rhombohedral CdZn4Se5 (R3m, no. 160), (11-20) surface, 6.1 Å thick film | SCAN | electron affinity χ 3.69 eV
W (Im-3m), (111) surface, 6.4 Å film | DFT-LDA | vacuum work function 4.37 eV; vs experiment: work function 4.45 eV (bcc, (111) face, mean of 11 values)
rhombohedral Mg2Zn5O7 (R3m, no. 160), V_O (q = 0) (site 3 of 7), 42 atoms per supercell | r²SCAN | calculated largest Eg near the Fermi energy 1.735 eV | calculated E_gap (HOMO-LUMO) 1.735 eV
1T-TiSe2 (P-3m1, no. 164), Li_i (q = 0), 27 atoms per supercell | r2SCAN+rVV10 | density of states within about 0.4 eV of the Fermi energy 0.295 states/eV per atom
Zr3HfSe8, Cl_Se (site 2 of 6) in a sheet, site fraction 1/24 | r²SCAN (remark: doubtful) | vacuum work function 4.94 eV
rhombohedral Sr2NF (R-3m, no. 166), (11-20) surface, 7.6 Å thick film | PET-MAD-S 1.6 (machine-learned potential) | surface energy γ 0.98 J m-2
C54 TiSi2 (Fddd), (001) surface, 8.5 Å film | GGA-PBEsol | vacuum work function 3.78 eV; vs experiment: TiSi2 (Fddd): work function 3.95 eV
cubic HfSn (P2_13, no. 198) | GGA-PBE | calculated band gap 0.00 eV
GeAsSe, V_Ge (q = 0) (site 1 of 2) in a sheet, 24 atoms per supercell | GGA-PBE | electron affinity χ 4.31 eV
Hf2Zr2N3 (R3m), (11-20) surface, 8.0 Å film | r2SCAN+rVV10 | calculated band gap 0.00 eV
cubic HfRh3 (Pm-3m, no. 221) | optB86b-vdW | density of states within about 0.2 eV of the Fermi energy 0.900 states/eV per atom | average vF 4.239 10⁵ m/s
monoclinic Sn2Re2AsS7 (Cm, no. 8), middle dopant–dopant configuration | r²SCAN (remark: doubtful: it includes the strain energy of another functional's geometry) | pairwise interaction energy ΔE_int (positive = repulsive) 0.180 eV
M'-YTaO4 (P2/c), Hf substituting for Y, 25% Hf | GGA-PBEsol | total magnetic moment per cell 0.991 μB | highest spin magnetic moment among all atomic sites 0.270 μB
A7 P | r2SCAN+D3(BJ) (remark: doubtful: differences from other cells or methods may come from unequal k-meshes, smearings or other settings) | bulk modulus B0 68 GPa; vs experiment: bulk modulus 46 GPa (rhombohedral, powder, high-pressure phase, extrapolated to zero pressure, diamond anvil XRD)
rhombohedral Li3Ga2 (R-3m, no. 166), (10-11) surface, 10.9 Å thick film | GGA-PBEsol | surface energy γ 0.82 J m-2
monoclinic Hf2ZrS2Se4 (Cm, no. 8) | HSE06@PBE | calculated minimum direct band gap 1.529 eV
BiSb3Te6, sheet | LAK | electron affinity χ 4.00 eV
1T-SnSe2 (P-3m1, no. 164), sheet, 2 ML | PBE+D3(BJ) | ionization potential (IP) 5.93 eV
NaCl-type CaSe, (001) surface, 5.9 Å thick film | DFT-LDA (remark: doubtful: it includes the strain energy of another functional's geometry) | surface energy γ 0.54 J m-2
orthorhombic PtNiCu2 (Pmm2, no. 25), (110) surface, 6.3 Å thick film | GGA-PBEsol | density of states within about 0.2 eV of the Fermi energy 1.339 states/eV per atom
orthorhombic ZrNiGe2 (Pmn2_1, no. 31) | RPBE (remark: doubtful: it includes the strain energy of another functional's geometry) | formation energy per atom -0.39 eV atom⁻¹
rhombohedral Li4Ag2ZnGe (R3m, no. 160), Al_Ge, site fraction 1/4 | GGA-PBEsol | lattice parameter a 4.374 angstrom | unit-cell parameter c 21.49 angstrom | average bond length at the dopant site (8 nearest neighbors) 2.697 angstrom | ΔV_atom/V_atom 0.332 %
1T'-MoTe2 | r²SCAN | density of states within about 0.4 eV of the Fermi energy 0.321 states/eV per atom
InGaAl4As4Sb2 (Cm) | PW91 | hole effective mass (harmonic mean over directions) 0.328 mₑ